First-principles data

crystal	system	functional	remark	result
(111) surface of silicon with one H atop every top-layer Si atom	etch step (*Si)SiH2F + HF(g) → *SiH + SiH2F2(g) (HF breaking the last Si-Si back bond), 1.15 nm² slab cell	rev-vdW-DF2//r2SCAN+rVV10	r2SCAN+rVV10 missed its lab check on barriers	activation barrier relative to the adsorbed state 1.33 eV; transition-state energy vs. reactants at infinite separation 1.06 eV; energy barrier of the back reaction from the adsorbed products 2.36 eV
SiO2(101) in the α-cristobalite phase functionalized with Si-H groups at 4.9 nm⁻²	reaction Si-H* + aniline → Si-NHPh* + H2, in-plane cell area 1.63 nm²	r2SCAN+rVV10	this method missed its lab check on barriers	activation energy from the adsorbed state 1.87 eV; E_TS − E(separated reactants) 1.42 eV